We ran MACE-MPA-0 (machine-learned potential) on the neutral Ti vacancy (VTi) (site 2 of 3) in ZrTi3Sb2P2 [P3m1, trigonal] (32-atom supercell, elemental reference states) and found that its formation energy is 2.5 eV. When the neutral N vacancy (VN) (site 2 of 2) in Al6N5P [P31m, trigonal] (36-atom supercell, elemental reference states) is calculated with HSE06, the formation energy is 5.3 eV. When a neutral N vacancy (next to 3 V and 3 Zr) in HfZr2V2N5 [R-3m] (40-atom cell, from the pure elements) is calculated with PBEsol (remark: doubtful), the formation energy is 2.0 eV. We ran r2SCAN+rVV10 on neutral antisite Al on the In sublattice (AlIn) in Li2InAlSe4 [I-42m, tetragonal] (40-atom supercell, elemental reference states) and found that its formation energy is -0.7 eV. We ran r2SCAN+SOC on neutral antisite Pt on the Au sublattice (PtAu) in Sc4Pt2AuAg [R-3m, rhombohedral] (32-atom supercell, elemental reference states) (remark: doubtful: it includes the strain energy of another functional's geometry) and found that its formation energy is -0.8 eV. We ran PBEsol on the neutral Co vacancy (VCo) (site 2 of 6) in NbWMo2Co12 [Imm2, orthorhombic] (32-atom supercell, elemental reference states) and found that its formation energy is 2.2 eV. We ran r2SCAN on a neutral O interstitial in Cd3Sn3WO12 [R3] (38-atom cell, from the pure elements) and found that its formation energy is 1.0 eV. When a neutral As vacancy (site 4 of 4) in Al5As4Sb [Cm] (50-atom cell, from the pure elements) is calculated with r2SCAN+D4 (remark: doubtful: it includes the strain energy of another functional's geometry), the formation energy is 4.5 eV. When the neutral Ta vacancy (VTa) in Mg4Ta3TiN8 [R-3m, rhombohedral] (32-atom supercell, elemental reference states) is calculated with PBEsol, the formation energy is 5.2 eV. We ran PBEsol on the neutral N vacancy (VN) in Y4CNSe2 [P2/m, monoclinic] (32-atom supercell, elemental reference states) and found that its formation energy is 3.8 eV. We ran r2SCAN on neutral antisite Rh on the Zn sublattice (RhZn) in BaRh2Zn [R3m, rhombohedral] (32-atom supercell, elemental reference states) and found that its formation energy is 0.9 eV. We ran PET-OMAD-S (machine-learned potential) on neutral antisite Cu on the Sc sublattice (CuSc) in ScCu4Al [F-43m, cubic] (24-atom supercell, elemental reference states) and found that its formation energy is 1.9 eV. We ran r2SCAN+rVV10 on the neutral Mo vacancy (VMo) in MoPtNi2 [I4/mmm, tetragonal] (32-atom supercell, elemental reference states) and found that its formation energy is 1.2 eV. When the neutral Ga vacancy (VGa) in La2Ga2Sn [P4/mbm, tetragonal] (30-atom supercell, elemental reference states) is calculated with PBEsol, the formation energy is 1.3 eV. We ran WC on the neutral Nb vacancy (VNb) (site 1 of 4) in TaNb7As3P5 [C2, monoclinic] (32-atom supercell, elemental reference states) (remark: doubtful: it includes the strain energy of another functional's geometry) and found that its formation energy is 4.4 eV. When the neutral La vacancy (VLa) in MgCu4Sn-type MgLaNi4 (24-atom supercell, elemental reference states) is calculated with r2SCAN, the formation energy is 2.6 eV. We ran r2SCAN on a neutral Cs self-interstitial (Cs(i)) in Cs3PS3 [R3m, rhombohedral] (56-atom supercell, elemental reference states) and found that its formation energy is 2.1 eV. When a neutral Cd vacancy (site 1 of 7) in Cd7HgSe7Te [Cm] (32-atom cell, from the pure elements) is calculated with PET-OMat-S (machine-learned potential), the formation energy is 2.7 eV. We ran HSE06 on the neutral Sb vacancy (VSb) in B4PAsSb2 [I-42m, tetragonal] (32-atom supercell, elemental reference states) (remark: doubtful: it includes the strain energy of another functional's geometry) and found that its formation energy is 5.1 eV. When neutral antisite Hf on the Ti sublattice (HfTi) in Hf2TiC3 [P-3m1, trigonal] (48-atom supercell, elemental reference states) is calculated with r2SCAN, the formation energy is -0.3 eV. When the neutral Ru vacancy (VRu) (site 1 of 5) in Ru5Pt7 [Cm, monoclinic] (36-atom supercell, Pt-rich conditions) is calculated with PBEsol, the formation energy is 1.2 eV. We ran OFR2 on a neutral Li interstitial in ZrSnS3Te [P3m1] (24-atom cell, from the pure elements) (remark: doubtful: it includes the strain energy of another functional's geometry) and found that its formation energy is -1.5 eV. We ran PBEsol on a neutral Pa vacancy in PaP2 [P4/nmm] (24-atom cell, P-rich) and found that its formation energy is 2.3 eV. We ran PBEsol on a neutral Co-on-Ru antisite in MgRuCoSi [F-43m] (32-atom cell, from the pure elements) and found that its formation energy is -0.1 eV.